DFT results

According to PBE0-D3(BJ)/SMD//B3LYP-D4, the oxidation of the Si–Si bond in the silicon cluster model Si(OH)2F-SiH3 by HO2⁻ in aqueous solution (microsolvated by 3 additional H2O, c(etchant) = 1 mol/L, oxidation in multiple steps) (remark: this method missed its lab check) has a Gibbs free energy of association of the separated reactants into the reactant complex at 25 °C of -28.6 kJ mol⁻¹, a Gibbs free energy of the first transition state (Si-O bond formation) relative to the separated reactants at 25 °C of 3.7 kJ mol⁻¹, a ΔG of the adduct intermediate with respect to the separate reactants at 25 °C of -26.0 kJ mol⁻¹, a Gibbs free energy of TS2 (Si–O formation, Si–Si and O–O cleavage, H transfer) relative to the separated reactants at 25 °C of -0.3 kJ mol⁻¹ and a relative Gibbs energy of the post-reaction complex (25 °C, separated reactants as zero) of -547.4 kJ mol⁻¹.
At the LC-ωPBE-D3(BJ)/SMD//B3LYP-D4 level, Si–Ge bond cleavage in Si(GeH3)(OH)2-GeH3 (SiGe cluster model) by HF2⁻ and NH4⁺ in aqueous solution (associative reaction path, 1 M etchant as a preformed complex, 3 added explicit waters) (remark: this method missed its lab check) shows a Gibbs free energy of association of the separated reactants into the reactant complex at 25 °C of 14.6 kJ mol⁻¹, a Gibbs free energy of the first transition state (Si-F bond formation) relative to the separated reactants at 25 °C of 44.2 kJ mol⁻¹, a G(first intermediate, adduct) − G(separated reactants) at 25 °C of 37.5 kJ mol⁻¹, a ΔG‡(TS2) with respect to the separated reactants for Si–Ge bond scission at 25 °C of 60.9 kJ mol⁻¹, a Gibbs free energy of the second intermediate (bond cleaved, new group on the central atom) relative to the separated reactants at 25 °C of 49.4 kJ mol⁻¹ and a Gibbs energy ΔG of transition state 3 (involving 3 hydrogen transfers) at 25 °C referenced to the reactants at infinite separation of 43.7 kJ mol⁻¹.
At the PBE0-D3(BJ)/SMD//B3LYP-D4 level, the aqueous cleavage of the B-N bond of B(OH)2-NHBH2 (a cluster model of boron nitride) by HF with H3O⁺ (associative reaction path, 1 M etchant as a preformed complex, 3 added explicit waters) (remark: this method missed its lab check) shows a Gibbs free energy of association of the separated reactants into the reactant complex at 25 °C of 20.8 kJ mol⁻¹, a G(TS1) − G(separated reactants) for B–F bond formation with H transfer at 25 °C of 62.6 kJ mol⁻¹, a G(first intermediate, adduct) − G(separated reactants) at 25 °C of 39.2 kJ mol⁻¹, a ΔG(IM2) relative to isolated reactants (adduct, T = 25 °C) of 20.6 kJ mol⁻¹, a relative Gibbs energy of the third transition state (hydrogen transfer, 25 °C, separated reactants = 0) of 53.3 kJ mol⁻¹ and a Gibbs free energy of the third intermediate (adduct) relative to the separated reactants at 25 °C of 39.4 kJ mol⁻¹.
According to PBE0-D3(BJ)/SMD//B3LYP-D4, aqueous-phase oxidation by peroxyacetic acid of the Si-Si bond in silicon modeled as a SiH2(OH)-Si(SiH3)3 cluster (microsolvated by 3 additional H2O, c(etchant) = 1 mol/L, oxidation in multiple steps) (remark: this method missed its lab check) has a Gibbs free energy of association of the separated reactants into the reactant complex at 25 °C of 18.2 kJ mol⁻¹, a ΔG of the adduct intermediate with respect to the separate reactants at 25 °C of 63.7 kJ mol⁻¹, a relative free energy ΔG of transition state 2 (Si–O formation with rupture of Si–Si and O–O) at 25 °C with the separated reactants taken as zero of 67.7 kJ mol⁻¹ and a relative Gibbs energy of the post-reaction complex (25 °C, separated reactants as zero) of -465.1 kJ mol⁻¹.
At the DLPNO-CCSD(T)/CBS//B3LYP-D4 plus ωB97M-V/SMD solvation level, HF-induced Si–Si bond scission in the silicon model cluster SiH2(OH)–Si(OH)3 in the aqueous phase (1 M etchant, 3 more waters treated explicitly, associative channel) (remark: this method missed its lab check) shows a Gibbs free energy of association of the separated reactants into the reactant complex at 25 °C of 18.7 kJ mol⁻¹, a relative Gibbs free energy of TS1 (Si-F bond forming and 2 H transfers, 25 °C, separated reactants set to zero) of 90.4 kJ mol⁻¹, a G(first intermediate, adduct) − G(separated reactants) at 25 °C of 61.2 kJ mol⁻¹, a relative Gibbs energy of TS2 (Si-Si cleavage, 25 °C, separated reactants = 0) of 97.5 kJ mol⁻¹, a Gibbs free energy of the second intermediate (bond cleaved, new group on the central atom) relative to the separated reactants at 25 °C of 85.0 kJ mol⁻¹ and a relative Gibbs energy of the post-reaction complex (25 °C, separated reactants as zero) of -120.5 kJ mol⁻¹.
At the PBE0-D3(BJ)/SMD//B3LYP-D4 level, the reaction of F⁻ with the SiGe oxide cluster model Ge(OH)3-OSi(OH)3 that breaks the Ge–O bond in aqueous solution (1 M etchant, 3 more waters treated explicitly, associative channel) (remark: this method missed its lab check) shows a Gibbs free energy of association of the separated reactants into the reactant complex at 25 °C of -11.9 kJ mol⁻¹, a Gibbs free energy of the first transition state (Ge-F bond formation) relative to the separated reactants at 25 °C of 4.5 kJ mol⁻¹, a ΔG of the adduct intermediate with respect to the separate reactants at 25 °C of -9.4 kJ mol⁻¹, a ΔG‡(TS2) with respect to the separated reactants for Ge–O bond scission at 25 °C of 45.5 kJ mol⁻¹ and a relative Gibbs energy of the post-reaction complex (25 °C, separated reactants as zero) of -1.9 kJ mol⁻¹.
At the ωB97M-V/SMD//B3LYP-D4 level, the aqueous oxidation of the Si-Si bond of SiH-Si at a corner of a ten-atom cage cut from silicon and capped with H, as on a (111) face (a cluster model of silicon) by HO2⁻ (microsolvated by 3 additional H2O, c(etchant) = 1 mol/L, oxidation in multiple steps) (remark: this method missed its lab check) shows a Gibbs free energy of association of the separated reactants into the reactant complex at 25 °C of 25.7 kJ mol⁻¹, a Gibbs free energy of the first transition state (Si-O bond formation) relative to the separated reactants at 25 °C of 34.3 kJ mol⁻¹, a ΔG (separated reactants → intermediate, bond uncleaved, T = 25 °C) of 13.0 kJ mol⁻¹, a relative free energy ΔG of transition state 2 (Si–O formation with rupture of Si–Si and O–O) at 25 °C with the separated reactants taken as zero of 45.3 kJ mol⁻¹ and a relative Gibbs energy of the post-reaction complex (25 °C, separated reactants as zero) of -459.8 kJ mol⁻¹.
At the LC-ωPBE-D3(BJ)/SMD//B3LYP-D4 level, the aqueous oxidation of the Si-Si bond of SiH2-SiH2 in the ring SiH2(SiH2)3 (a cluster model of amorphous silicon) by H2O2 (microsolvated by 3 additional waters, 1 mol/L etchant, concerted oxidation) (remark: this method missed its lab check) shows a Gibbs free energy of association of the separated reactants into the reactant complex at 25 °C of 27.9 kJ mol⁻¹, a Gibbs energy of the transition state relative to the separated reactants (2 Si-O bonds form, Si-Si breaks, O-O breaks and 3 H transfers, 25 °C) of 137.2 kJ/mol and a relative Gibbs energy of the post-reaction complex (25 °C, separated reactants as zero) of -498.1 kJ mol⁻¹.
At the r²SCAN-D4/SMD//B3LYP-D4 level, breaking of the Si–O bond in the SiO2 model compound Si(OH)2F-OSi(OH)3 by ethanoic acid under aqueous conditions (1 M etchant, 3 more waters treated explicitly, associative channel) (remark: this method missed its lab check) shows a Gibbs free energy of association of the separated reactants into the reactant complex at 25 °C of -1.3 kJ mol⁻¹, a Gibbs free energy of the first transition state (Si-O bond formation) relative to the separated reactants at 25 °C of 31.4 kJ mol⁻¹, a G(first intermediate, adduct) − G(separated reactants) at 25 °C of 27.7 kJ mol⁻¹, a ΔG of TS2 vs. separated reactants (H transfer, 25 °C) of 59.9 kJ mol⁻¹, a ΔG(IM2) relative to isolated reactants (adduct, T = 25 °C) of 62.3 kJ mol⁻¹ and a free energy at 25 °C of the third activated complex (cleavage of the Si-O bond) with the separated reactants taken as zero of 70.1 kJ mol⁻¹.
At the LC-ωPBE-D3(BJ)/SMD//B3LYP-D4 level, the aqueous cleavage of the Ge-Ge bond of GeH2(GeH3)-GeH3 (a cluster model of germanium) by water (helped by HF) (3 further explicit waters, etchant at 1 mol/L, direct path with no adduct) (remark: this method missed its lab check) shows a Gibbs free energy of association of the separated reactants into the reactant complex at 25 °C of 25.2 kJ mol⁻¹, a Gibbs energy of the transition state relative to the separated reactants (Ge-O forms, Ge-Ge breaks and H transfer, 25 °C) of 177.1 kJ/mol and a relative Gibbs energy of the post-reaction complex (25 °C, separated reactants as zero) of 40.7 kJ mol⁻¹.
At the r²SCAN-D4/SMD//B3LYP-D4 level, Ge–Si bond cleavage in GeH2(SiH3)-SiH3 (SiGe cluster model) by OH⁻ and N(CH3)4⁺ in aqueous solution (3 more waters included explicitly, 1 mol dm⁻³ etchant with its components already associated, proceeds directly with no adduct) (remark: this method missed its lab check) shows a Gibbs free energy of association of the separated reactants into the reactant complex at 25 °C of 26.7 kJ mol⁻¹, a Gibbs free energy change from the separated reactants to the bond-cleaved intermediate bearing a new group on the central atom at 25 °C of 107.3 kJ mol⁻¹, a ΔG of TS2 vs. separated reactants (H transfer, 25 °C) of 105.9 kJ mol⁻¹ and a relative Gibbs energy of the post-reaction complex (25 °C, separated reactants as zero) of 21.0 kJ mol⁻¹.
According to LC-ωPBE-D3(BJ)/SMD//B3LYP-D4, the aqueous cleavage of the Zn-O bond of Zn(OH)(H2O)2-OSn(OH)3 (a cluster model of an oxide of In, Ga, Zn or Sn, such as IGZO or ITO) by oxalic acid (extra explicit waters: 3, etchant: 1 M, path: new group binds to the metal first) (remark: this method missed its lab check; includes the metal's uptake of water; the metal may hold too few waters; forms with a further bridge, which can be much lower, were left out) has a Gibbs free energy of association of the separated reactants into the reactant complex at 25 °C of -121.3 kJ mol⁻¹, a Gibbs free energy of the first transition state (Zn-O bond formation) relative to the separated reactants at 25 °C of -107.6 kJ mol⁻¹, a Gibbs free energy of the first intermediate (bond intact, new non-water ligand on the metal) relative to the separated reactants at 25 °C of -138.8 kJ mol⁻¹, a Gibbs free energy of the second intermediate (bond intact, new non-water ligand on the metal) relative to the separated reactants at 25 °C of -130.3 kJ mol⁻¹, a free energy at 25 °C of the third activated complex (cleavage of the Zn-O bond) with the separated reactants taken as zero of -111.6 kJ mol⁻¹ and a relative Gibbs energy of the post-reaction complex (25 °C, separated reactants as zero) of -120.1 kJ mol⁻¹.
According to ωB97M-V/SMD//B3LYP-D4, the reaction Si(OH)3-OH + H3PO4 + H3O⁺ (Si–O cleavage, aq) (associative reaction path, 1 M etchant as a preformed complex, 3 added explicit waters) (remark: this method missed its lab check) has a Gibbs free energy of association of the separated reactants into the reactant complex at 25 °C of 16.2 kJ mol⁻¹, a ΔG of the adduct intermediate with respect to the separate reactants at 25 °C of 43.4 kJ mol⁻¹, a ΔG‡(TS2) with respect to the separated reactants for Si–O bond scission at 25 °C of 48.1 kJ mol⁻¹ and a relative Gibbs energy of the post-reaction complex (25 °C, separated reactants as zero) of 15.3 kJ mol⁻¹.
At the r²SCAN-D4/SMD//B3LYP-D4 level, the aqueous cleavage of the Si-H bond of SiH(SiH3)2-H (a cluster model of silicon) by water (3 further explicit waters, in pure water, associative path) (remark: this method missed its lab check) shows a Gibbs free energy of association of the separated reactants into the reactant complex at 25 °C of 22.1 kJ mol⁻¹, a ΔG of the adduct intermediate with respect to the separate reactants at 25 °C of 107.2 kJ mol⁻¹, a ΔG(TS2) vs. separated reactants (Si-H breaks, 2 H transfers, 25 °C) of 110.8 kJ mol⁻¹ and a relative Gibbs energy of the post-reaction complex (25 °C, separated reactants as zero) of -26.7 kJ mol⁻¹.
According to ωB97M-V/C-PCM//B3LYP-D4, Ge-Ge bond cleavage in GeH2(OH)-GeH3 (a cluster model of germanium) by HF2⁻ in aqueous solution (microsolvated by 3 additional H2O, c(etchant) = 1 mol/L, direct path without an adduct) (remark: this method missed its lab check) has a Gibbs free energy of association of the separated reactants into the reactant complex at 25 °C of 22.2 kJ mol⁻¹, a Gibbs free energy change from the separated reactants to the bond-cleaved intermediate bearing a new group on the central atom at 25 °C of 112.8 kJ mol⁻¹, a ΔG of TS2 vs. separated reactants (H transfer, 25 °C) of 123.4 kJ mol⁻¹ and a relative Gibbs energy of the post-reaction complex (25 °C, separated reactants as zero) of 1.2 kJ mol⁻¹.
At the LC-ωPBE-D3(BJ)/SMD//B3LYP-D4 level, the aqueous cleavage of the Ta-O bond of TaO(OH)2-OTaO(OH)2 (a cluster model of Ta2O5) by OH⁻ (3 further explicit waters, etchant at 1 mol/L, hydrolysis) (remark: this method missed its lab check; includes the metal's uptake of water; the metal may hold too few waters; forms with a further bridge, which can be much lower, were left out) shows a Gibbs free energy of association of the separated reactants into the reactant complex at 25 °C of -119.0 kJ mol⁻¹, a ΔGTS relative to the free reactants for Ta–O bond scission at 25 °C of -40.3 kJ mol⁻¹ and a relative Gibbs energy of the post-reaction complex (25 °C, separated reactants as zero) of -58.0 kJ mol⁻¹.